beta-Si3N4, Al on the Si site (Al(Si)), charge state -1, free-carrier scattering neglected, defect concentration 1 × 10²⁰ cm⁻³; HSE06 (partly with r2SCAN force constants) + T-matrix and Boltzmann transport (remark: the same calculation in r2SCAN missed its lab check on dopants that give free carriers; the defect's scattering is probably a little low; this method makes the pure crystal's conductivity far too high); in-plane (⊥ c) lattice thermal conductivity at 300 K: 118 W/m-K; c-axis lattice thermal conductivity κL at 300 K: 251 W/m-K
amorphous AlOF, reaction Al* + 3 F* + 3 CH3OH(g) → Al vacancy + Al(OCH3)3(g) + 3 HF(g) at a top Al atom (originally bonded to 4 F and 2 O), in a rebuilt form of the surface, 1.39 nm² cell; r2SCAN+rVV10 (remark: this method missed its lab check on which materials etch; one site of one small amorphous model); overall reaction energy per removed atom: 7.14 eV
OH-terminated m-HfO2(-111) (terminal OH: 2.3 nm⁻², bridging OH: 2.3 nm⁻²), C atom (in C3H9Si; bonded to 3 H and Si; one of 3 alike) of the adsorbed product of the step O-H* + SiMe3Cl → O-SiMe3* + HCl, surface coverage 0.76 nm⁻²; r2SCAN+rVV10 (remark: the product may have lower forms); bond distance R(C–H): 1.09 Å; bond distance R(C–Si): 1.86 Å; perpendicular height above the outermost heavy atom of the adsorbate-free substrate: 2.8 Å
rutile polymorph of TiO2, coherent (101) epitaxy on IrO2, no misfit relaxation, film symmetry P21/c; r2SCAN+rVV10 (remark: not checked against measurements); energy of the strained cell relative to the stress-free cell: 9.0 meV per formula unit; ⟨σ∥⟩ (tension positive): -3.2 GPa; basal-parameter misfit strain imposed on the film plane (+ tensile, − compressive): -2.40 %; in-plane lattice-mismatch strain via c (negative if compressive): 7.12 %